Simulation summary

Crystal  System  Theory  Remark  Number of contacts per unit area between film O and electrode Ti atoms [per nm²]  Closest O(film)···Ti(electrode) contact [Å]  Average O(film)–Ti(electrode) contact distance [Å]  Number of contacts per unit area between film Zr and electrode Ti atoms [per nm²]  Closest Zr(film)···Ti(electrode) contact [Å]  Average Zr(film)–Ti(electrode) contact distance [Å]
orthorhombic (Pca2_1) Hf0.5Zr0.5O2(001) ferroelectric capacitor with Ti-terminated TiN(111) electrodes at zero bias  8 cation planes thick, ordered alloy, rock-salt TiN strained to fit the film, abrupt single-domain model, polarization counted from cubic fluorite, with 1/2 O removed for each outermost cation at its top interface, polarized toward the top interface, at the interface that the polarization points away from  r2SCAN+rVV10  not checked against measurements; the film became distorted at an interface  22.7  2.07  2.16  13.9  2.90  3.47